Calculated properties

Q: What does DFT-LDA give for RbHS (Cmc2_1) (at 3 GPa)?
A: The ΔH relative to Cmcm is -13.08 meV/atom.